SrNb2O6 (P21/c), N on O's site, site 4e at 0.45 0.64 0.71; HSE06; E(+3/+2) - E_VBM 1.90 eV; E_CBM - E(+3/+2) 2.63 eV
2H-aluminum nitride, Si-Be pair (Si_Al–Be_Al); PBE0; E(+1/0) - E_VBM 0.84 eV
La6MoO12 (R-3), Mo vacancy defect (Vac_Mo); r2SCAN with HSE06 band edges; E(+1/0) - E_VBM 1.48 eV; E_CBM - E(+1/0) 2.24 eV; E(0/−2) - E_VBM 1.60 eV; E_CBM - E(0/−2) 2.12 eV; E(−2/−3) - E_VBM 1.83 eV; E_CBM - E(−2/−3) 1.89 eV
α-lithium orthoborate, O vacancy defect (Vac_O), site multiplicity 4, Wyckoff letter e, coordinates 0.47 0.14 0.4; HSE06; E(+2/+1) - E_VBM 2.92 eV; E_CBM - E(+2/+1) 4.35 eV; E(+1/0) - E_VBM 3.38 eV; E_CBM - E(+1/0) 3.89 eV; E(0/−1) - E_VBM 6.67 eV; E_CBM - E(0/−1) 0.60 eV